When a substitutional tin impurity at the niobium site (next to 12 Co and 4 Nb) in Co8Nb3Ti (#156) (1 in every 9 substituted) is calculated with MACE-MPA-0 (machine-learned potential), the substitution energy is 0.39 eV.